First-principles data

With PBE0-D3(BJ) on r2SCAN+rVV10 geometries, we obtain for the reaction Ge-Se + HCl → Ge-Cl + H-Se of one molecule with one Ge-Se bond in a-GeSe (one Ge–Se–Ge linkage of 113° picked for low TS energy, reacting bond 2.41 Å, with 1 Se and 3 Ge on the attacked Ge and 2 Ge on the leaving Se) (remark: barely checked against measurements; a learned potential made the glass; probably about 0.2 eV too low, to judge by coupled cluster on molecules; the attacked bond doesn't fully break) a barrier height ΔE‡ relative to the infinitely separated molecule and glass of 0.30 eV and a barrier to reaction from the molecule's energetically most favourable state beside the bond of 0.91 eV. Calculations on the complex formed by the carbon self-interstitial and a titanium dopant on a silicon site in 4H-SiC in P6_3mc, hexagonal (lowest-energy configuration for each charge state) with hybrid DFT (HSE06) (remark: not checked against measurements) yield a thermodynamic transition level ε(0/-1) relative to the valence band maximum at a hydrostatic volumetric strain of -1.5% of 2.277 eV, a thermodynamic transition level ε(0/-1) relative to the valence band maximum at a hydrostatic volumetric strain of +1.5% of 2.194 eV, a Fermi level above EV at which the stable charge state changes between 0 and -1, with -2% biaxial strain in the (001) plane of 2.281 eV, a Fermi level above EV at which the stable charge state changes between 0 and -1, with +2% biaxial strain in the (001) plane of 2.024 eV, a CTL (0/-1) from the valence band edge at -1% strain, [100] uniaxial loading, most favourable orientation of 2.161 eV and a CTL (0/-1) from the valence band edge at +1% strain, [100] uniaxial loading, most favourable orientation of 2.164 eV. With r2SCAN+rVV10, we obtain for one Cl2 molecule in normal-density amorphous SiO2 generated by bond switching (most favorable site in one cell, center to nearest glass atom 3.1 Å before insertion, shortest contact after insertion 3.15 Å for Cl–O, no thermal motion) (remark: the glass is a bond-switching model) an ω_harm of the guest (highest mode, fixed host) of 550 cm-1, a 2nd highest harmonic frequency from the guest-only partial Hessian of 110 cm-1, a harmonic vibrational frequency of the guest's 3rd highest mode with the glass atoms frozen of 100 cm-1, a 4th highest harmonic frequency of the guest (host atoms fixed) of 70 cm-1, a 5th highest harmonic frequency of the guest (host atoms fixed) of 40 cm-1 and a 6th highest harmonic frequency of the guest (host atoms fixed) of 20 cm-1. With rev-vdW-DF2, we obtain for SiH4 adsorbed on Ru/Si-terminated CsCl-type RuSi(110) precovered with 14.4 Si per nm² (0.97 nm² cell) (remark: this method missed its lab check on clean surfaces; an adsorbed state may be short-lived; it may split as it lands; it binds differently on the clean surface) a change in adsorption energy relative to the clean surface (positive = weaker binding) of 1.35 eV. Calculations on the band of the C-H stretch of CH bonded to two C and Ru (the higher in wavenumber of 2 such; 7 modes per cell) at the reacting site after the step Ru(EtCp)2 → C14H17Ru* + H* (Ru(EtCp)2 dissociates at a C-H bond of an ethyl's CH3) on O/Ir(111) at θ = 1/4 ML, fcc hollow sites, (2×2) (cell area 1.0 nm²) with rev-vdW-DF2 (remark: the product may have lower forms) yield a mean bond length ⟨r⟩ of the stretching bonds of 1.090 angstrom. Calculations on an In atom (neighbours O at 2.11, 2.11, 2.12, 2.21 and 2.24 Å; nearest metal Ga at 2.97 Å; 4.84 Å from the defect) at an O vacancy with one H 3.3 Å away (charge 0; as H on metal; the missing O was bonded to 1 In, 1 Ga and 1 Zn; the metals nearest to the vacant site are In at 1.7 Å, Zn at 2.1 Å, In at 2.2 Å, Ga at 3.4 Å and In at 3.5 Å) in amorphous 2:1:2 indium-gallium-zinc oxide with LAK on r2SCAN geometries (remark: not checked against measurements; a learned potential made the glass; the isotropic part lacks core polarization; this form is never the stable one in HSE06) yield a ¹¹⁵In Fermi contact hyperfine coupling of 43.3 MHz, a ¹¹⁵In A-tensor principal value (smallest by absolute value) of 41.0 MHz, a ¹¹⁵In HFCC (intermediate-magnitude principal component) of 41.4 MHz and a largest-magnitude principal value of the ¹¹⁵In hyperfine tensor of 47.4 MHz. With r2SCAN ΔSCF on r2SCAN+rVV10 geometries, we obtain for a surface As atom (bonded to 2 Ga and In, and to O of the adsorbate; 0.5 Å below the adsorbate-free surface's top heavy atom) beside reacted H2O2 (split into OH (on As) and OH (on Ga)) on pristine In0.5Ga0.5As(110) (adsorption density 0.69 nm⁻²) (remark: its lab check passed, but had no case like this; the alloy is an ordered stand-in; other products may be lower) an As 3d5/2 chemical shift referenced to the substrate's own As 3d5/2 line of 1.23 eV, an initial-state contribution to the As 3d5/2 core-level shift relative to the substrate peak of 0.97 eV and a final-state contribution to the As 3d5/2 core-level shift relative to the substrate peak of 0.26 eV. Calculations on NH4⁺-assisted cleavage by F⁻ of the Si–Ge bond in a SiH3-GeH3 cluster representing SiGe in water (3 extra explicit H2O, [preassociated etchant] = 1 M, associative mechanism) with ωB97M-V/SMD//B3LYP-D4 (remark: this method missed its lab check; no saddle was found, so a constrained structure stands in for it) yield a free energy of the second transition state (Si–Ge bond breaking) relative to the isolated reactants at 25 °C of 63.1 kJ mol⁻¹ and a Gibbs free energy of TS3 (Si-O bond formation) relative to the separated reactants at 25 °C of 66.3 kJ mol⁻¹. Calculations on Co on C's site in C in Fd-3m (charge -2, spin 3/2, about Td symmetry, nucleus: C with 4 C at 1.54 Å, 3.56 Å from the atom with the most spin, mean of 6 alike) with r2SCAN on HSE06 geometries yield a spin-up minus spin-down electron count in the atom's Voronoi cell of -0.001 electrons. With DFT (r2SCAN), we obtain for Si solute in HfC in Fm-3m, cubic (chemical-potential range limited by precipitation of the pure elements or by vacancies forming spontaneously, without other compounds as competing phases) (remark: this method missed its lab check) an equilibrium Ea for C-vacancy-assisted diffusion from the ground-state site, Hf-rich of 3.01 eV and an equilibrium Ea for C-vacancy-assisted diffusion from the ground-state site, C-rich of 4.46 eV. Calculations on the reaction C2H5* → H* + C2H4(g) (β-hydride elimination; the group's β H atom goes to a surface N atom that is three or more bonds from its site) at two bonded surface atoms (In-C2H5 and N-H) on otherwise adsorbate-free InN(10-10) surface (1.61 nm² surface cell) with transition-state theory on HSE06-D3(BJ)//r2SCAN+rVV10 (remark: not checked against measurements) yield a lg(k/s⁻¹) at 400 °C of 4.6, a lg(k/s⁻¹) at 550 °C of 6.2 and a lg(k/s⁻¹) at 700 °C of 7.4. Calculations on a Ga atom (bonded to 5 O; 3.77 Å from the defect) at an O vacancy (charge 0; the missing O was bonded to 1 In and 2 Ga; nearest metals Ga at 1.5 Å, In at 1.8 Å, Ga at 2.3 Å, Ga at 3.2 Å and Ga at 3.4 Å) in In-Ga-O in the amorphous phase (In:Ga at. ratio 1:5) with DFT (r2SCAN) (remark: such values missed their lab check; a learned potential made the glass) yield a C_Q (e²qQ/h) of ⁷¹Ga of 16.3 MHz and a η (EFG) of 0.31. Calculations on the reaction HCOOH* → CHOH* + O* on Ru(0001) precovered with 1.9 chd per nm² (1.59 nm² cell, chd: 1,3-cyclohexadiene) with harmonic transition-state theory on RPBE//rev-vdW-DF2 (remark: an adsorbed state may be short-lived) yield a log10(k_rev/s⁻¹) at 300 °C, per site at unit coverages of 2.4. With DFT (r2SCAN), we obtain for an In atom (with a share of the trapped electrons; neighbours O at 2.06, 2.14 and 2.15 Å; nearest metal In at 2.80 Å; 5.17 Å from the defect) at interstitial H (charge -1; as a hydroxyl; nearest metals Zn at 2.3 Å, In at 2.4 Å, In at 2.5 Å, In at 3.0 Å and In at 3.2 Å) in amorphous In-Ga-Zn oxide (In:Ga:Zn = 3:1:1) (remark: not checked against measurements; a learned potential made the glass; it may ionize in a larger cell; metals trap two of the electrons, and in HSE06 such forms are almost never as stable as charge +1; without the cell's charged background, about 0.2 eV higher per unit of positive charge; with the core hole its sign may differ) an initial-state contribution to the In 1s binding energy shift from the average over In atoms in the defect-free film of 0.07 eV and an In 1s binding energy shift in the initial-state approximation, relative to the same atom without the defect of 0.10 eV. Calculations on the ligand transfer F* + AlCl(CH3)2 → CH3* + AlFCl(CH3), which hands CH3 to a top In atom (originally bonded to 3 O and 3 F; already with 2 CH3 in place of as many F; already 2.7 Å from its original site) on fluorine-terminated bixbyite-type In2O3(111) with a F surface density of 3.4 nm⁻² (1.78 nm² surface cell) with r2SCAN+rVV10 (remark: not checked against measurements; the reagent may bind far more strongly at the surface's O) yield a ΔE_ads before reaction (negative if bound) of -2.53 eV. Calculations on an O atom (bonded to 1 In and 2 Ga; 3.78 Å from the defect) at interstitial H (charge +1; as a hydroxyl; nearest metals Zn at 2.5 Å, Zn at 2.5 Å, In at 2.6 Å, In at 2.7 Å and In at 2.8 Å) in amorphous In-Ga-Zn oxide (In:Ga:Zn = 1:3:2) with LAK on r2SCAN geometries (remark: such values missed their lab check; a learned potential made the glass; the sign means little, as η is near 1) yield a ¹⁷O NMR quadrupolar coupling parameter C_Q of 2.84 MHz. With optB88-vdW//rev-vdW-DF2, we obtain for Ru(chd)(CO) adsorbed on Al/Ru-terminated RuAl(110) (chd: 1,3-cyclohexadiene) (remark: the same calculation in rev-vdW-DF2 missed its lab check) an E_f (vs. Ru(s), CH4(g), H2O(g), H2(g)) of 6.29 eV. Calculations on gaseous MnSn(CO)5Cl3 (corresponding to the crystal of space group P21/c with a primitive cell of 8 formula units) with rev-vdW-DF2 yield a net dipole moment of 4.86 D, an average length of the Sn–Cl bonds of 2.355 angstrom, an average length of the Mn–C bonds of 1.842 angstrom and an average length of the Mn–Sn bonds of 2.619 angstrom. Calculations on Mo(N(CH3)2)4 coadsorbed with 5.4 Si per nm² on Mo(321) (surface cell area 1.67 nm²) with r2SCAN+rVV10//rev-vdW-DF2 (remark: the same calculation in rev-vdW-DF2 missed its lab check on clean surfaces) yield a chemisorption or physisorption energy (negative if bound) of -1.44 eV. With DFT (r2SCAN), we obtain for an In atom (bonded to 5 O; 3.03 Å from the defect) at an O vacancy with one H 2.5 Å away (charge -1; as H on metal; the missing O was bonded to 3 In and 1 Ga; the metals nearest to the vacant site are Ga at 1.6 Å, In at 2.1 Å, In at 2.2 Å, In at 2.4 Å and In at 3.6 Å) in amorphous 10:1:1 indium-gallium-zinc oxide (remark: such values missed their lab check, which had only other elements; a learned potential made the glass; the structure isn't a minimum in HSE06; metals trap two of the electrons, and in HSE06 such forms are almost never as stable as charge +1) a C_Q(¹¹⁵In) of -203 MHz and a η (EFG) of 0.83. With hybrid DFT (HSE06), we obtain for interstitial F in zinc-blende ZnSe in F-43m (in the lowest form on its migration path) (remark: not checked against measurements) a relaxation volume in charge state -1 with the Fermi level at the valence band maximum of 5.3 Å^3 and a relaxation volume in charge state -1 with the Fermi level at the conduction band minimum of -6.3 Å^3. Calculations on the reaction 3 MoO2Br2(g) + 7 SiCl4(g) + 11 H2(g) → Mo3Si(s) + 6 SiBrCl3(g) + 10 HCl(g) + 6 H2O(g) with r2SCAN+rVV10//rev-vdW-DF2 (remark: this method missed its lab check, putting depositions too far uphill) yield a ΔEel for the reaction of 3.50 eV, a Gibbs reaction energy at 200 °C, all gases at 1 bar each of 3.02 eV, a Gibbs reaction energy at 300 °C, all gases at 1 bar each of 2.68 eV and a Gibbs reaction energy at 400 °C, all gases at 1 bar each of 2.36 eV. Calculations on a Si dangling bond (backed by one Ge, one O and one Si) near the interface of HfO2/SiO2 on Si0.5Ge0.5(001) strained to Si (0.4 Å into the Si0.5Ge0.5 from interface 4, the lower (001) face of Si0.5Ge0.5 against SiO2, total charge 0, reaction: among the atoms of Si• + HF, a step that breaks Hf-F and forms Si-F) with r2SCAN+rVV10 (remark: one path at one site in one model; a more direct path may be much lower; not checked against measurements) yield a TS energy referenced to the separated reactants, neutral dangling bond and gas-phase HF of -0.51 eV. With r2SCAN+rVV10//rev-vdW-DF2, we obtain for the reaction Ni(tmeda)* → Ni* + tmeda* on Si-terminated NiSi2(111) precovered with 5.2 Cl per nm² (1.15 nm² cell, tmeda: tetramethylethylenediamine) (remark: the same calculation in rev-vdW-DF2 missed its lab check on clean surfaces' barriers) an ETS − EIS, with the adsorbed reactant as initial state of 0.90 eV, a reverse reaction barrier with respect to separately adsorbed products of 0.86 eV and a difference in gas-referenced transition-state energy between the covered and clean surfaces (covered − clean) of 0.33 eV.